Within r²SCAN+U, Fr2RbMoF6 in Fm-3m, no. 225 is found to have a number of 4p electrons per rubidium atom in filled states of 6.0, a normalized first moment of the occupied Rb 4p projected density of states about the VBM of -9.73 eV, a number of 4d electrons per molybdenum atom in filled states of 3.9, a normalized first moment of the occupied Mo 4d projected density of states about the VBM of -2.34 eV, a number of 2p electrons per fluorine atom in filled states of 5.7 and a normalized first moment of the occupied F 2p projected density of states about the VBM of -3.99 eV. Within r2SCAN, Zr2PdBe2 in P4/mbm, no. 127 is found to have a number of 4d electrons per zirconium atom in filled states of 2.9, an EF-referenced center of mass of the occupied Zr 4d partial DOS of -1.73 eV, a number of 4d electrons per palladium atom in filled states of 9.1 and an EF-referenced center of mass of the occupied Pd 4d partial DOS of -3.57 eV. Fe2Pd3Au3 in Pmmm was studied in r2SCAN, where its number of 3d electrons per iron atom in filled states equals 6.4, its EF-referenced center of mass of the occupied Fe 3d partial DOS equals -3.87 eV, its number of 4d electrons per palladium atom in filled states equals 9.4, its EF-referenced center of mass of the occupied Pd 4d partial DOS equals -3.04 eV, its number of 5d electrons per gold atom in filled states equals 9.7 and its EF-referenced center of mass of the occupied Au 5d partial DOS equals -4.95 eV. Within r²SCAN+rVV10, Cs4La3BiS8 in R-3m, no. 166 is found to have a number of 5p electrons per cesium atom in filled states of 6.0, a normalized first moment of the occupied Cs 5p projected density of states about the VBM of -7.80 eV, a number of 5d electrons per lanthanum atom in filled states of 1.7, a number of 4f electrons per lanthanum atom in filled states of 0.2, a normalized first moment of the occupied La 4f projected density of states about the VBM of -0.70 eV and a number of 6s electrons per bismuth atom in filled states of 2.0. PbLuCuSe2S in Cmcm, no. 63 was studied in r2SCAN, where its number of 6s electrons per lead atom in filled states equals 2.0, its normalized first moment of the occupied Pb 6s projected density of states about the VBM equals -7.69 eV, its number of 6p electrons per lead atom in filled states equals 1.4, its number of 5d electrons per lutetium atom in filled states equals 2.0, its number of 4f electrons per lutetium atom in filled states equals 14 and its normalized first moment of the occupied Lu 4f projected density of states about the VBM equals -4.68 eV. Within r2SCAN, MgNiSn4 in I4/mcm, no. 140 is found to have a number of 3d electrons per nickel atom in filled states of 8.9, an EF-referenced center of mass of the occupied Ni 3d partial DOS of -2.12 eV, a number of 5s electrons per tin atom in filled states of 1.6, an EF-referenced center of mass of the occupied Sn 5s partial DOS of -7.10 eV, a number of 5p electrons per tin atom in filled states of 2.7 and an EF-referenced center of mass of the occupied Sn 5p partial DOS of -3.52 eV. C19H13ClO2 in P21 was studied in r²SCAN+rVV10, where its number of 3p electrons per chlorine atom in filled states equals 5.1 and its normalized first moment of the occupied Cl 3p projected density of states about the VBM equals -3.22 eV. K3Sr2US6 in C2/m, no. 12 was studied in r²SCAN+rVV10, where its number of 3p electrons per potassium atom in filled states equals 6.0, its normalized first moment of the occupied K 3p projected density of states about the VBM equals -13.11 eV, its number of 6d electrons per uranium atom in filled states equals 2.7, its number of 5f electrons per uranium atom in filled states equals 2.8, its normalized first moment of the occupied U 5f projected density of states about the VBM equals -0.82 eV and its number of 3p electrons per sulfur atom in filled states equals 5.0.